DFT results

Crystal, Space group, System, Theory, Result
WNi4Al3, "I4/mmm, tetragonal", -, PBEsol+DMFT, calculated band gap 0.00 eV
Ga4AlBAs6, "P3m1, trigonal", -2% biaxial strain in the (11-20) plane, SevenNet-0 (machine-learned potential), "energy relative to the unstrained cell 6.406 meV/atom; mean in-plane stress, positive in tension -2.402 GPa"
Cu2CdSnS4, Ama2, -, MACE-MPA-0 (machine-learned potential), energy of formation -0.34 eV per atom
Hf6SiAs2, "P3, trigonal", -, PBEsol, density of states within about 0.4 eV of the Fermi level 0.457 states/eV per atom